DFT results

Q: What does r²SCAN+rVV10 give for a surface O atom (bonded to H and Si, and to Al of the adsorbate; 0.1 Å below the adsorbate-free surface's top heavy atom) beside the adsorbed product of the step O-AlMe(OiPr)* + H → O-AlMe(OCMe2)* + H2 (earlier: AlMe2(OiPr) monomer binds at O-H and loses Me as CH4) on low-cristobalite SiO2 (101) facet terminated by single silanols at 4.9/nm² (surface concentration Γ = 0.61 nm⁻²) (remark: the product may have lower forms)?
A: The bonded O–H distance is 0.97 angstrom, the bonded O–Si distance is 1.69 angstrom and the bond length between surface O and adsorbate Al is 1.97 angstrom.